Simulation summary

gas-phase reaction Al(CH3CH(CH3)O)(CH3)2 + cyclo[OSiH2OSiH2OSiH2] → Al(OSiH2OSiH2OSiH2CH3)(CH3CH(CH3)O)(CH3), second reactant: a molecular model of a siloxane ring of three Si; surface modeled: silica | PBE0-D3(BJ)//ωB97X-D3(BJ) (remark: not checked against measurements) | enthalpy of activation at 298 K (singlet pathway, from separated reactants) 17.9 kJ/mol
ferroelectric Pca2_1 Hf$_{0.5}$Zr$_{0.5}$O$_2$(001) film sandwiched between Mo(110) electrodes under short-circuit conditions, 8 cation planes thick, ordered alloy, bcc Mo strained to fit the film, abrupt single-domain model, polarization counted from cubic fluorite, with 1/2 O removed and 1/2 N added for each outermost cation at its top interface, polarized toward the top interface | r2SCAN+rVV10 (remark: the same calculation in HSE06 missed its lab check) | E$_C$ − E$_F$ at the interface that the polarisation points away from 1.62 eV | electron injection barrier at the electrode to which the polarization points 1.34 eV | hole SBH at the interface on the tail side of the polarization vector 3.01 eV | Schottky barrier for holes Φ$_{Bp}$ (P toward the contact) 3.29 eV
CNH$_2$ adsorbed on Si-terminated TiSi$_2$(111) (Strukturbericht C54) | rev-vdW-DF2 (remark: this method missed its lab check) | formation energy (gas-phase references: CH$_4$, NH$_3$, H$_2$) 1.78 eV
zincblende SiGe (F$\bar{4}$3m), vacant Ge site, an ordered alloy, charge -3, spin 1/2, about C2v symmetry, nucleus: Si with 4 Ge at 2.41 to 2.46 Å, 4.39 Å from the atom with the most spin, mean of 2 alike | hybrid DFT (HSE06) (remark: a lower, rearranged state exists; the state is in doubt) | spin density integrated over the atom's Voronoi cell 0.044 electrons | s-orbital spin population in the atom's PAW sphere 0.005 electrons | N$_p$↑ − N$_p$↓ in the atom's PAW sphere 0.015 electrons | atomic d spin population ρ$_d$ (PAW sphere) 0.001 electrons
amorphous InGaZnO4 of low density (5.24 g/cm³), O atom (neighbours Zn at 1.89 Å (which has 3 O), In at 2.11 Å (5 O), In at 2.17 Å (5 O); 2.7 Å from the defect) at an O vacancy (charge 0; the missing O was bonded to 2 Ga and 1 Zn; nearest metals Ga at 1.4 Å, Ga at 1.6 Å, Zn at 2.2 Å, Ga at 3.3 Å and In at 3.3 Å) | DFT (r2SCAN) (remark: not checked against measurements; a learned potential made the glass; with the core hole its sign may differ) | initial-state ΔBE(O 1s) vs. the O mean in the defect-free film 0.04 eV | initial-state chemical shift of the O 1s XPS binding energy from the same atom's defect-free value 0.37 eV
amorphous SiO2 with 4.1 OH per nm², reaction [C4H7O2]* + MoO2Cl2 → Cl* + [C4H7O2]MoO2Cl at a full inhibitor layer of butanoic acid (bound by nPrCOOH + OH* → C4H7O2* + H2O; 3.4 per nm²), 1.45 nm² cell | optB88-vdW//r2SCAN+rVV10 (remark: not checked against measurements; one patch of a glass that a learned potential made; the slab has a lower form) | apparent activation energy relative to the separated reactants 0.94 eV | reaction barrier from the adsorbed state 1.84 eV | energy change of reaction from isolated reactants to adsorbed products -0.58 eV | reaction energy between isolated reactants and isolated products 0.76 eV
amorphous mixed oxide of indium, gallium and zinc in the atomic proportions 5:1:6, In atom (neighbours O at 2.13, 2.14, 2.14, 2.15 and 2.38 Å; nearest metal In at 3.06 Å; 2.05 Å from the defect) at an O vacancy (charge +1; the missing O was bonded to 2 In and 2 Zn; nearest metals In at 1.7 Å, In at 2.1 Å, Zn at 2.4 Å, Zn at 2.7 Å and Zn at 2.9 Å) | DFT (r2SCAN) (remark: a learned potential made the glass; it may ionize in a larger cell; this form is never the stable one in HSE06) | s-orbital spin population in the atom's PAW sphere 0.024 electrons | n$_p$↑ − n$_p$↓ within the atomic PAW sphere 0.020 electrons | n$_d$↑ − n$_d$↓ in the atom's PAW sphere 0.010 electrons
the third intermediate in the aqueous cleavage of the Si-Si bond of SiH2(SiH3)-SiH3 (a cluster model of silicon) by F⁻, 1 further explicit water, etchant at 1 mol/L, associative path; at this point: with the bond broken and a new group on the center | B3LYP-D4/C-PCM | internuclear distance of the scissile Si–Si bond to the leaving group 4.651 Å
hydrogenated amorphous silicon carbide (SiC:H) with 42% H (modelled as Si40C44H60), reaction Si-C + NH3 → Si-NH2 + H-C of one molecule with one Si-C bond, at one 1.88 Å bond picked as typical, with the attacked Si bonded to 4 C, and the leaving C to 2 H and 2 Si at angles of 107°, 108° and 111° to the bond, before the molecule comes | r2SCAN+rVV10 (remark: the glass is a bond-switching model) | Bader charge on the attacked Si atom 2.72 e | Bader charge on the leaving C atom -1.46 e
Mo$_5$Ge$_3$ (I4/mcm), geometry optimized at the r²SCAN level | DFT (r2SCAN) | specific Sharvin conductance, (001) plane 0.501 ×10¹⁵ S/m² | specific Sharvin conductance, (100) plane 0.430 ×10¹⁵ S/m² | specific Sharvin conductance, (110) plane 0.399 ×10¹⁵ S/m² | specific Sharvin conductance, (101) plane 0.481 ×10¹⁵ S/m² | specific Sharvin conductance, (111) plane 0.470 ×10¹⁵ S/m²
rutile TiO2 with 1 Hf for Ti in 8 formula units, (110) film at -2% biaxial strain, space group C2/m, the ideal rutile cell's axes a ≤ b | DFT (PBEsol) (remark: not checked against measurements; for one orientation of the dopants) | a-axis lattice constant 4.617 Å | b-axis lattice constant 4.617 Å | c 2.917 Å | volume per formula unit 31.08 Å³ | maximum deviation of the cell angles from 90° 1.3 deg
amorphous In-Ga-Zn oxide (In:Ga:Zn = 4:1:1), O atom (bonded to 4 In at 2.13 to 2.47 Å), defect-free, quenched sample 4 | LAK on r2SCAN geometries (remark: such values missed their lab check; a learned potential made the glass) | ¹⁷O quadrupolar coupling constant C_Q 1.69 MHz
monoclinic HfO$_2$, vacant Hf site, charge +1, spin 1/2, about C1 symmetry, nucleus: Hf with 7 O at 2.02 to 2.24 Å, 4.22 Å from the atom with the most spin | r2SCAN on HSE06 geometries (remark: a lower, rearranged state exists; the state is in doubt) | spin density integrated over the atom's Voronoi cell 0.008 electrons
Pd monomer on Mo(110), adsorption only, no surface reaction | DFT (PBEsol) (remark: the same calculation in r2SCAN+rVV10 missed its lab check) | energy required to remove the adatom from the surface to vacuum as a free atom 4.82 eV
bare α-Al$_2$O$_3$ (0001) substrate, surface Al atom (bonded to 3 O, and to O of the adsorbate; 0.3 Å above the adsorbate-free surface's top heavy atom) beside intact adsorbed H2O2, coverage = 0.73/nm2 | PBEsol ΔSCF on r2SCAN+rVV10 geometries (remark: its calibration, in a metal, may not carry over) | Al 2p3/2 XPS peak position on a binding-energy scale zeroed at the adsorbate-free surface's vacuum level and calibrated with one measured line 78.73 eV
bare W(110), reaction [C4H7O]* + MoOCl4 → Cl* + [C4H7O]MoOCl3* at a full inhibitor layer of butanal (bound by butanal → C4H7O* + ½ H2; 4.0 per nm²), 1.48 nm² cell, gas at 10 Pa | transition-state theory on r2SCAN+rVV10 (remark: not checked against measurements; from a constrained structure, not a true saddle; the adsorbed precursor is ionized, so this holds only at about one per cell; the product can fall back, so it assumes a further step that takes 1 s; the top may be a constrained point on the way into the layer; with estimated vibrations) | base-10 logarithm of the per-site net rate in s⁻¹ at 250 °C, assuming no competing reactions 3.8 | base-10 logarithm of the per-site net rate in s⁻¹ at 400 °C, assuming no competing reactions 0.0 | base-10 logarithm of the per-site net rate in s⁻¹ at 550 °C, assuming no competing reactions -2.5